First-principles data

Within r2SCAN+D3(BJ), 3R-TaS2 (-2% [0001] uniaxial strain) is found to have a density of states within about 0.2 eV of the Fermi level of 0.747 states/eV per atom, a mean Fermi velocity of 2.702 10⁵ m/s, an energy relative to the unstrained cell of 1.361 meV/atom and a uniaxial stress, positive in tension of -1.206 GPa.
Within mBEEF, SrPdP (P-6m2) is found to have a density of states within about 0.2 eV of the Fermi level of 0.394 states/eV per atom and a mean Fermi velocity of 6.566 10⁵ m/s.
Within HISS, CoN (F-43m) (at 9 GPa) is found to have a volume of 8.8 Å³ per atom.
RuRh2 (P-3m1) was studied in vdW-DF2, where its density of states within about 0.2 eV of the Fermi level equals 1.327 states/eV per atom and its mean Fermi velocity equals 4.642 10⁵ m/s.